First-principles data

With r2SCAN+rVV10, we obtain for NiIBr (P6_3mc, no. 186) a net magnetic moment μ of 0.00 μ_B/atom.
Calculations on CdPt(BO3)2 (R-3, no. 148) (gap: HSE06, wavelength: 589, thickness: 500) with r2SCAN+rVV10 yield a computed Kane parameter Ep for the transition across the lowest direct bandgap of 0.03 eV.
Calculations on VMn2Sb3 (vanadium manganese antimonide) (P6_3/mcm, no. 193) with r²SCAN yield a maximum local magnetic moment of 3.95 μ_B, a magnetic polarization J of 0.88 T, a magnitude of the spin polarization at the Fermi level of 45 % and an E(lowest non-FM order) − E(FM) of 10 meV per magnetic atom.
Calculations on BeSiN2 (Pmc21) with r²SCAN yield a theoretical density of 3.26 g/cm³, a ΔE vs. competing phases of 6 meV per atom and a cohesive energy per atom of 5.90 eV/atom. In the lab, BeSiN2 (wurtzite, P63mc) shows a density of 3.24 g/cm³ (X-ray density).